DFT results

Task: estimate the r²SCAN result for LaPd2Zn10 [Fmmm].
Answer: lanthanum 5d density of states at the Fermi energy per eV per lanthanum atom 1.48, lanthanum 4f density of states at the Fermi energy per eV per lanthanum atom 0.11, palladium 4d density of states at the Fermi energy per eV per palladium atom 0.29 and zinc 3d density of states at the Fermi energy per eV per zinc atom 0.010